First-principles data

* hexagonal AlAgZn (space group P-6m2), lattice parameters set to MgAgZn values: HSE06 (remark: without LO-TO splitting) highest zone-center phonon frequency 170 cm-1
* TaMoS3Te (space group P3m1), -2% biaxial strain in the (0001) plane: LDA net magnetic moment 0.00 μB/atom
* monoclinic Se2S (space group C2), biaxial ε∥ = -1.2%, (010) plane: HSE06+D3(BJ) computed smallest direct gap 2.466 eV
* tetragonal TaZnAg (space group P4/nmm): PBEsol (remark: without LO-TO splitting) highest zone-center phonon frequency 196 cm-1